At the r²SCAN molecular dynamics level, the recoil ejection of Ti(OH) from the surface of hydroxylated anatase TiO2(001), with 4.7 terminal OH per nm² (kick along the outward normal to the group Ti(OH) as a whole, which has 4 Ti-O bonds to the surface and whose Ti lies 2.25 Å below the highest atom, 1.28 nm² cell at 0 K, one trajectory after a recoil of 16.73 eV) shows a net potential-energy increase ΔE<sub>p</sub> after 7.63 fs of 1.48 eV, a net potential-energy increase ΔE<sub>p</sub> after 15.18 fs of 3.58 eV, a net potential-energy increase ΔE<sub>p</sub> after 24.36 fs of 5.85 eV, a net potential-energy increase ΔE<sub>p</sub> after 34.78 fs of 8.10 eV, a net potential-energy increase ΔE<sub>p</sub> after 48.9 fs of 9.95 eV and a net potential-energy increase ΔE<sub>p</sub> after 67.44 fs of 10.58 eV.